| compound | space group | case | functional | median speed (heat carriers along the best direction) [km/s] | median lifetime (heat carriers along the best direction) [ps] |
|---|---|---|---|---|---|
| Cu₂OCl₂ | Fddd, #70 | at T = 600 K | r²SCAN | 2.0 | 2.9 |